BaNiSn2 in No. 166 was studied in MACE-MPA-0 (machine-learned potential), where its C44 equals 32.99 GPa, its ν_H equals 0.260, its longitudinal acoustic velocity (polycrystalline average) equals 3.486 km s⁻¹, its polycrystalline transverse sound velocity equals 1.985 km s⁻¹ and its θ_D from the mean sound velocity equals 218.8 K. TiTaCN in No. 166 was studied in PET-OMAD-S (machine-learned potential), where its C44 equals 197.2 GPa, its ν_H equals 0.250, its longitudinal acoustic velocity (polycrystalline average) equals 6.910 km s⁻¹, its polycrystalline transverse sound velocity equals 3.990 km s⁻¹ and its θ_D from the mean sound velocity equals 607.7 K. ordered AlP0.25As0.75 in No. 115 was studied in PET-MAD-S 1.6+D3(BJ) (machine-learned potential), where its C44 equals 55.19 GPa, its ν_H equals 0.258, its H_V (empirical estimate) equals 6.319 GPa, its longitudinal acoustic velocity (polycrystalline average) equals 6.113 km s⁻¹, its polycrystalline transverse sound velocity equals 3.491 km s⁻¹ and its θ_D from the mean sound velocity equals 412.3 K. Within PET-OMat-S (machine-learned potential), BaZn3Ga in No. 107 is found to have a C44 of 21.18 GPa, a ν_H of 0.312, a longitudinal acoustic velocity (polycrystalline average) of 3.368 km s⁻¹, a polycrystalline transverse sound velocity of 1.761 km s⁻¹ and a θ_D from the mean sound velocity of 207.0 K.